Computed values

SiH3Cl* dissociation into SiH3* and Cl* on the Si-terminated (112) surface of tetragonal MoSi2 with 16.9 preadsorbed F atoms per nm², periodic surface cell of 1.24 square nanometres; harmonic transition-state theory on rev-vdW-DF2 (remark: this method missed its lab check on clean surfaces' barriers; the surface itself rearranges; the layer has a lower arrangement that the search missed; may include a further rebuilding of the surface); log10 of the rate constant of the forward reaction in s⁻¹ at 200 °C -19.5; log10 of the rate constant of the forward reaction in s⁻¹ at 300 °C -14.1; log10 of the rate constant of the forward reaction in s⁻¹ at 400 °C -10.4
surface reaction Si2H6_ad → SiH3SiH2_ad + H_ad on Si-terminated TaSi2(10-12) in the presence of 7.9 coadsorbed Br per nm², periodic surface cell of 1.53 square nanometres; harmonic transition-state theory on rev-vdW-DF2 (remark: this method missed its lab check on clean surfaces' barriers; the surface itself rearranges; it may split as it lands; the layer has a lower arrangement that the search missed; the saddle has no imaginary mode on a rigid slab; the layer rearranges into a higher form than its reference, and a lower one may exist; may include a further rebuilding of the surface; DFT didn't follow the whole path); log10 of the rate constant of the forward reaction in s⁻¹ at 200 °C -0.5; log10 of the rate constant of the forward reaction in s⁻¹ at 300 °C 1.4; log10 of the rate constant of the forward reaction in s⁻¹ at 400 °C 2.7